First-principles data

At the sX-LDA level, RuPSe (P2_1/c, No. 14) shows a computed energy gap of 0.51 eV.